Simulation summary

According to PBEsol, the (010) surface of α-V2O5 [Pmmn] (11.6 Å film) has a calculated energy band gap of 1.22 eV. Measurements on bulk V2O5 (Pmmn) find a band gap of 2.34 eV. According to PBEsol, Ti2N [Fddd] has a lattice constant a of 5.806 Å, a lattice constant b of 5.809 Å, a lattice constant c of 8.775 Å, a density ρ of 4.926 g/cc, a mean distance to the closest neighbouring atom of 2.030 Å and an average nearest-neighbor distance around N (CN = 6) of 2.050 Å. When Ti2N (P42/mnm) is measured, the density is 4.91 g/cm³ (X-ray density). At the PBEsol level, substitutional As on the Se site (site 1 of 2) in Cu2ZnSnSSe3 [Cm] (site fraction 1/12) shows a lattice constant a of 7.897 Å, a lattice constant b of 7.881 Å, a lattice constant c of 6.853 Å, an average nearest-neighbor distance at the 4-coordinate dopant site of 2.424 Å and a relative change in volume per atom of -0.101 %. According to r2SCAN, BiPO4(001) surface [Cmcm] (film 3.6 angstroms in thickness) has a valence band maximum below the vacuum level of 7.38 eV. At the PBEsol level, A15 Nb3Ga [Pm-3n] shows a density of electronic states g(E) within roughly 0.4 eV on either side of the Fermi level of 1.281 states/eV per atom. According to SevenNet-0 (machine-learned potential), TiCoNiSi2(100) surface [I-4m2] (film 7.1 angstroms in thickness) has a surface energy per unit area of 1.75 J/m^2. According to PET-OMat-S (machine-learned potential), Sb substituting for Se in Mg6S5Se [P3m1] (1 in 4) has a substitution energy E_sub of 3.38 eV. At the r2SCAN level, the (10-11) surface of BaCd2P2 [P-3m1] (10.3 Å film) shows a mean distance to the closest neighbouring atom of 2.742 Å, a film thickness (nucleus to nucleus) of 7.787 Å and a shortest nearest-neighbor distance of 2.575 Å. According to PBEsol, Al2B2P3N [Fmm2] has a Voigt–Reuss–Hill shear modulus of 80.70 GPa, an E_VRH of 202.7 GPa, a largest normal-mode wavenumber at the simulation cell's Brillouin-zone center of 762.6 cm⁻¹, an energy relative to the composition-weighted average of AlBN2 and AlBP2 in their P-4m2 forms of 134.2 meV/atom, a νH of 0.256 and a polycrystalline longitudinal elastic wave velocity vl of 9.328 km s⁻¹. According to r2SCAN, CoAgAl2 [P4/mmm] has a density of electronic states g(E) within roughly 0.4 eV on either side of the Fermi level of 0.251 states/eV per atom, a spin polarisation near the Fermi level of 15.95 % and a maximum site-projected spin moment of 0.746 μB. At the r2SCAN level, MgHgSe2 [R3m] shows a lattice constant a of 4.303 Å, a lattice constant c of 20.86 Å, a density ρ of 5.702 g/cc, a mean distance to the closest neighbouring atom of 2.603 Å and a shortest nearest-neighbor distance of 2.578 Å. At the r2SCAN level, L12 Fe3Pd(111) surface (film 4.3 angstroms in thickness) shows a net magnetic moment μ of 2.43 μB per atom.